First-principles data

r²SCAN+U gives RuFe$_{2}$Ba$_{3}$O$_{9}$ (P6$_{3}$mc) an electrons per atom (filled shells, Ba 5p) of 5.9, a band centre from the Fermi level (filled shells, Ba 5p) of -11.01 eV, an electrons per atom (filled shells, Fe 3d) of 5.7, a band centre from the Fermi level (filled shells, Fe 3d) of -5.57 eV, an electrons per atom (filled shells, Ru 4d) of 5.5 and a band centre from the Fermi level (filled shells, Ru 4d) of -4.74 eV.
r²SCAN+U predicts that RhNiCuO$_{4}$ (Imma) has a magnetic moment of 0.00 μB/atom.
r²SCAN shifted to the HSE06 gap predicts that La$_{2}$CaH$_{8}$ (Immm) has a refractive index at 589 nm (along a) of 2.73, a refractive index at 589 nm (along b) of 2.56 and a refractive index at 589 nm (along c) of 2.55.
r²SCAN+rVV10 predicts that C7H11LaN10O6 (I212121) has a formation energy of -0.57 eV/atom.